Computed values

PBEsol on HSE06 geometries predicts that the O–vacancy complex (ON–VAl) in wurtzite AlN [P6$_{3}$mc] (charge 0, spin 1, about Cs symmetry, nucleus: N with 3 Al at 1.82 to 1.83 Å, 3.36 Å from the atom with the most spin) has a ¹⁴N isotropic hyperfine coupling constant of 9.35 MHz, a dipolar hyperfine coupling T of ¹⁴N (A∥ = A$_{iso}$ + 2T) of 7.98 MHz, a ¹⁴N NQCC of 2.27 MHz and a net spin within the atom's Voronoi cell of 0.356 electrons.

r2SCAN on HSE06 geometries gives C incorporated on the Si sublattice (CSi) in beta-Si$_{3}$N$_{4}$ [P6$_{3}$/m] (charge -3, spin 1/2, about C1 symmetry, nucleus: N with 3 Si at 1.66 to 1.89 Å, 2.51 Å from the atom with the most spin) (remark: this charge is never the stable one; in a test radical the isotropic part was over 25% off the all-electron value) a ¹⁴N isotropic hyperfine coupling constant of 8.64 MHz and a dipolar hyperfine coupling T of ¹⁴N (A∥ = A$_{iso}$ + 2T) of 2.12 MHz.

r2SCAN on HSE06 geometries predicts that B incorporated on the Si sublattice (BSi) in orthorhombic Si$_{2}$N$_{2}$O [Cmc2$_{1}$] (charge +1, spin 1, about C1 symmetry, nucleus: N with 1 B at 1.63 Å and 2 Si at 1.82 Å, with the most spin) (remark: in a test radical the isotropic part was over 25% off the all-electron value) has a ¹⁴N isotropic hyperfine coupling constant of 25.6 MHz and a dipolar hyperfine coupling T of ¹⁴N (A∥ = A$_{iso}$ + 2T) of 17.9 MHz.

HSE predicts that Cu incorporated on the Ga sublattice (CuGa) in wurtzite GaN [P6$_{3}$mc] (charge +1, spin 3/2, about C3v symmetry, nucleus: N with 1 Cu at 1.96 Å and 3 Ga at 1.97 to 1.98 Å, 1.96 Å from the atom with the most spin, mean of 3 alike) has a ¹⁴N isotropic hyperfine coupling constant of 9.31 MHz, a dipolar hyperfine coupling T of ¹⁴N (A∥ = A$_{iso}$ + 2T) of 5.58 MHz, a ¹⁴N NQCC of 2.02 MHz, an electric field gradient asymmetry parameter of 0.00, a net spin within the atom's Voronoi cell of 0.431 electrons and a s-projected spin magnetization within the atom's PAW sphere of 0.015 electrons.